DFT results

free-standing (001)-cut slab of Pbca TiO₂ (brookite) containing 6 layers of metal atoms, -2% biaxially strained bare slab, indexed to a 9.2 × 5.4 × 5.1 Å cell
functional: r²SCAN+rVV10
remark: not checked against measurements
avg. bond length (cation layer no. 1 from the surface, top/bottom avg.): 1.872 Å
avg. bond length (cation layer no. 2 from the surface, top/bottom avg.): 1.935 Å
avg. bond length (cation layer no. 3 from the surface, top/bottom avg.): 1.935 Å

rutile SnO₂ (#136), Mg_Sn, q = -2, defect density 1×10²⁰ cm⁻³, without phonon-carrier scattering
functional: r²SCAN + T-matrix and Boltzmann transport
remark: this method missed its lab check on dopants that give free carriers; the defect's scattering is probably a little low
average phonon-defect scattering rate at 1.5 THz: 0.89 ns⁻¹
average phonon-defect scattering rate at 2 THz: 2.7 ns⁻¹
average phonon-defect scattering rate at 3 THz: 20 ns⁻¹
average phonon-defect scattering rate at 4 THz: 50 ns⁻¹
average phonon-defect scattering rate at 6 THz: 89 ns⁻¹
average phonon-defect scattering rate at 8 THz: 78 ns⁻¹

zinc-blende InP, v_P, charge +2, spin 1/2, about C3v symmetry, nucleus: P with 4 In at 2.51 to 2.59 Å, 2.51 Å from the atom with the most spin, mean of 6 alike
functional: PBEsol on HSE06 geometries
remark: this charge is never the stable one; the isotropic part lacks core polarization; in a test radical the isotropic part was over 25% off the all-electron value
isotropic ³¹P hyperfine coupling constant: 5.47 MHz
³¹P dipolar HFC A_dip (A∥ = A_iso + 2A_dip): 4.57 MHz

the aqueous cleavage of the Ga-N bond of Ga(OH)2(H2O)-NHGa(OH)2(H2O) (a cluster model of GaN) by H3PO4, 3 further explicit waters, etchant at 1 mol/L, a path on which the metal first binds the new group
functional: B3LYP-D4/C-PCM
remark: this method missed its lab check; the metal has fewer neighbors than in many solids, so may react far more easily than its film; the metal may hold too few waters; ωB97M-V's barriers on metals are below measured ones; forms with a further bridge, which can be much lower, were left out
free energy difference at 25 °C between the two points that fix the ωB97M-V barrier (upper minus lower): 70.1 kJ mol⁻¹

bare (0001) surface of α-Al₂O₃, I atom (bonded to Al of the surface) of reacted TiI4 (split into I3Ti (on Al and O) and I (on Al)), surface concentration Γ = 0.73 nm⁻²
functional: r²SCAN on r²SCAN+rVV10 geometries
remark: other products may be lower
initial-state Bader charge of I (no core hole): -0.79 e
Bader charge of I with the core hole (hole charge included): 0.05 e
Bader electron gain ΔN of the adsorbate in response to core ionization (overestimates the transferred charge): 0.17

4H-SiC (#186), (O_C + C_Si) complex, polytype 4H, defect charge 0, positions: Si (4-fold C coordination, 1.88-1.89 Å) and C (4-fold Si coordination, 1.88-1.90 Å)
functional: DFT-r2SCAN
net Bader charge of one carbon atom located 1.5 Å from the centre of the defect: -0.28 e
3-atom average of the C net atomic charge (Bader) at 2.1 Å from the defect center: -2.06 e
3-atom average of the Si net atomic charge (Bader) at 2.6 Å from the defect center: 2.80 e
3-atom average of the Si net atomic charge (Bader) at 3.7 Å from the defect center: 2.73 e
2-atom average of the C net atomic charge (Bader) at 3.8 Å from the defect center: -2.74 e
2-atom average of the C net atomic charge (Bader) at 4.1 Å from the defect center: -2.74 e

post-reaction complex for the gas-phase ligand metathesis B(CH₃)₃ + AlCl₃ → BCl(CH₃)₂ + Al(CH₃)Cl₂, S = 0
functional: PBE0-D3(BJ)//ωB97X-D3(BJ)
remark: not checked against measurements
298 K enthalpy referenced to the isolated reactants: -6.1 kJ mol⁻¹

elementary step *Al(N(CH₃)₂)3Cl → *Al(N(CH₃)₂)3 + *Cl over the Al-terminated RuAl (100) facet
functional: rev-vdW-DF2
remark: this method missed its lab check
reaction barrier measured from the adsorbed reactant: 0.93 eV